r2SCAN meta-GGA gives the (111) surface of BeGeP2 (I-42d) (remark: may be polar) a surface energy γ of 1.29 J/m^2. r2SCAN meta-GGA gives Zr2CoNi (Fm-3m, #225) a ΔEf of -0.30 eV per atom. HSE06 hybrid DFT gives ilmenite-type cadmium metagermanate a calculated bandgap energy of 3.38 eV. r2SCAN meta-GGA predicts that Zr2CoCuGe2 (P3m1, #156) has a volume per atom of 16.0 Å^3/atom.